First-principles data

DFT (r2SCAN) predicts that an O atom (bonded to 1 Ga and 2 Zn at 1.83 to 1.90 Å) in Ga-Zn-O in the amorphous phase (Ga:Zn at. ratio 1:1) (pristine, quenched model 3) (remark: such values missed their lab check; a learned potential made the glass; the sign means little, as η is near 1) has a ¹⁷O quadrupole coupling constant (C_Q) of -4.13 MHz and an EFG asymmetry parameter η of 0.99.